DFT results

compound  symmetry  functional  result
Y2MnCo3 intermetallic  P63/mmc, hexagonal  r²SCAN  plasma energy 3.12 eV; √⟨v_F²⟩ 2.96 ×10⁵ m/s; λ × ρ0 17.4 ×10⁻¹⁶ Ω m²; minimum plasma frequency 3.11 eV; Drude plasma energy (maximum over directions) 3.16 eV; ρλ product along the best axis 16.8 ×10⁻¹⁶ Ω m²
NiPd6Cu5 intermetallic  Cmmm, orthorhombic  r²SCAN  density of electronic states at εF 0.33 per eV per atom
La2CP  P1, triclinic  r²SCAN  nearest-neighbour spacing d(C–C) 1.36 Å; minimum La–C interatomic distance 2.54 Å; minimum La–P interatomic distance 2.90 Å
zinc cobalt plutonium oxide (ZnCoPuO6)  P-31c, trigonal  r2SCAN+U  calculated direct gap Eg^dir 1.37 eV; calculated E_gap with SO coupling 1.09 eV
barium bismuth nitride (Ba3BiN)  Pm-3m, cubic  r2SCAN+rVV10  incompressibility 41 GPa
TiFe6Ge  P4/mmm  r²SCAN  nearest-neighbour spacing d(Fe–Fe) 2.52 Å; minimum Fe–Ge interatomic distance 2.52 Å; minimum Ti–Fe interatomic distance 2.53 Å
magnesium ruthenium phosphide (Mg2Ru12P7)  P-6, hexagonal  r²SCAN  ρλ figure of merit along the worst transport axis 82.0 ×10⁻¹⁶ Ω m²
ScAgIn intermetallic  P-6m2, hexagonal  r²SCAN  ρλ figure of merit along the worst transport axis 18.8 ×10⁻¹⁶ Ω m²; degree of transport spin polarisation 6 %